| formula | symmetry | system | method | remark | E_vac − E_CBM [eV] |
|---|---|---|---|---|---|
| RbGeF2Cl | P21/m, monoclinic | (010) facet, film 12.0 angstroms in thickness | optB88-vdW | - | 2.3 |
| RuAsSe | P21/c, monoclinic | (010) facet, film 9.1 angstroms in thickness | MVS | - | 4.7 |
| rubidium scandium sulfide (RbScS2) | - | (11-20) surface slab, about 10 Å thick, with cesium in place of the outermost rubidium | DFT (LDA) | - | 2.7 |
| SrTa2O6 | C2/m | (010) surface, 3.9 Å film | DFT-PBEsol | - | 3.7 |
| Au2Sr2PAs | P-6m2, hexagonal | (11-20) facet, film 4.4 angstroms in thickness | TASK | - | 2.0 |
| AgInS2 | Pna21 | (100) surface, 7.0 Å film | vdW-DF2 | - | 5.0 |
| thallium chromium vanadium iodide (TlCrVI6) | P312, trigonal | (11-20) facet, film 10.6 angstroms in thickness | HISS | - | 5.0 |
| strontium magnesium arsenide (SrMg2As2) | P-3m1, trigonal | (11-20) facet, film 4.4 angstroms in thickness | DFT-r2SCAN | - | 2.7 |
| calcium bismuth oxide (CaBi2O4) | C2/m, monoclinic | (001) facet, film 6.1 angstroms in thickness | HSE03 | - | 2.9 |
| ordered SnS0.2Se0.8 | C2/m, monoclinic | (100) facet, film 12.1 angstroms in thickness | MS-PBEl | doubtful: the cells may differ in a second way, such as a distortion that only some of them made, so their differences needn't come from the stated change | 3.9 |
| MoWTeS2Se | - | atomically thin sheet | DFT-r2SCAN | doubtful | 4.7 |
| lead cadmium sulfide (Pb2CdS3) | Imm2, orthorhombic | (100) facet, film 10.6 angstroms in thickness | HISS | - | 4.0 |
| beryllium phosphide (BeP2) | C2/c, monoclinic | (001) facet, film 7.5 angstroms in thickness | DFT-PBEsol | - | 3.8 |
| CsOsNO3 | Pnma | (010) surface, 10.9 Å film | DFT-r2SCAN | - | 4.0 |
| strontium magnesium fluoride (SrMg2F6) | P-31m, trigonal | (11-20) facet, film 10.5 angstroms in thickness | BLYP | - | 2.1 |
| K2CaBr4 | - | (100) film, about 12 Å thick (on the ordered crystal's own axes), with I for the outermost Br | HISS+SOC | - | 1.5 |
| AlZnPS | - | (11-20) surface slab, approximately 13 Å thick, indexed in the unit cell of the ordered structure | optB86b-vdW | - | 4.2 |
| Al2PN | Cm, monoclinic | (010) facet, film 10.4 angstroms in thickness | PBEsol+D3 | - | 3.1 |
| Al2PSb | R3m | (11-20) surface, 4.1 Å film | DFT-r2SCAN | - | 3.7 |
| CaBaAsF | P4/nmm, tetragonal | (101) facet, film 8.4 angstroms in thickness | TASK | doubtful: the cells may differ in a second way, such as a distortion that only some of them made, so their differences needn't come from the stated change | 0.4 |
| rubidium silver niobium sulfide (Rb2AgNbS4) | Fddd, orthorhombic | (010) facet, film 16.9 angstroms in thickness | rev-vdW-DF2 | - | 3.4 |
| rubidium sodium hydride (RbNa2H3) | Immm, orthorhombic | (100) facet, film 7.6 angstroms in thickness | N12-SX | - | 1.0 |
| SnH2F2 | P21, monoclinic | atomically thin sheet, 2 layers thick | r2SCAN-L | - | 1.8 |
| VTeSe4 | - | atomically thin sheet | DFT-HSE06 | - | 4.8 |